{"formula": "BiAu₇Ba₂", "sg": "No. 115", "case": "Cd_Bi, 1 in 4", "xc": "r2SCAN+rVV10", "substitution energy [eV]": -0.15}
{"formula": "Pd₆HfSc", "sg": "No. 194", "case": "Y_Sc, 1 in 4", "xc": "HSE06", "remark": "doubtful: it includes the strain energy of another functional's geometry", "substitution energy [eV]": 0.02}
{"formula": "scheelite-type BaWO4", "sg": "I41/a", "case": "Fe substituting for W, 1 in 4", "xc": "PBEsol", "substitution energy [eV]": 5.68}
{"formula": "Al₂Ru", "sg": "No. 139", "case": "Ag_Al, 1 in 18", "xc": "SCAN+rVV10", "remark": "doubtful", "substitution energy [eV]": 1.91}
{"formula": "InV₄C₂As", "sg": "No. 187", "case": "Ti_V (site 2 of 2), 1 in 16", "xc": "PBEsol", "substitution energy [eV]": -0.66}
{"formula": "Al₂PAs", "sg": "No. 146", "case": "Zn_Al (site 3 of 4), 1 in 16", "xc": "MACE-MPA-0 (machine-learned potential)", "substitution energy [eV]": 0.62}
{"formula": "Y₃Ca₂S₆", "sg": "No. 12", "case": "N_S (site 2 of 2), 1 in 18", "xc": "MACE-MPA-0 (machine-learned potential)", "substitution energy [eV]": 1.37}
{"formula": "InTlBr₃", "sg": "No. 146", "case": "Hg_In (site 2 of 2), 1 in 6", "xc": "r2SCAN", "substitution energy [eV]": 1.69}
{"formula": "MoW₂TaP₄", "sg": "No. 156", "case": "Bi_W (site 1 of 2), 1 in 8", "xc": "PET-MAD-S 1.6 (machine-learned potential)", "substitution energy [eV]": 4.71}
{"formula": "ZrSnS3Se", "sg": "Imm2", "case": "Pb substituting for Sn, 1 in 4", "xc": "LAK", "remark": "doubtful: it includes the strain energy of another functional's geometry", "substitution energy [eV]": 1.17}
{"formula": "Ag2BiInS4", "sg": "Pmn21", "case": "Hg substituting for In, 1 in 4", "xc": "AM05", "remark": "doubtful: it includes the strain energy of another functional's geometry", "substitution energy [eV]": 1.35}
{"formula": "CrVO4-type aluminium phosphate", "case": "As_P, 1 in 8", "xc": "vdW-DF2", "remark": "doubtful: it includes the strain energy of another functional's geometry", "substitution energy [eV]": 4.31}
{"formula": "SnZrSe₄", "sg": "No. 36", "case": "P_Se (site 4 of 4), 1 in 24", "xc": "HSE06+D3(BJ)", "remark": "doubtful: it includes the strain energy of another functional's geometry", "substitution energy [eV]": 1.54}
{"formula": "rhombohedral LAO", "case": "Ag_Al, 1 in 8", "xc": "HSE06", "remark": "doubtful: it includes the strain energy of another functional's geometry", "substitution energy [eV]": 10.65}
{"formula": "AlInN₂", "sg": "No. 160", "case": "As_N (next to 1 Al and 3 In), 1 in 16", "xc": "LDA", "remark": "doubtful: it includes the strain energy of another functional's geometry", "substitution energy [eV]": 4.22}
{"formula": "TeOSe", "sg": "P21/m", "case": "Sb substituting for Se, 1 in 8", "xc": "r2SCAN+D3(BJ)", "substitution energy [eV]": 1.29}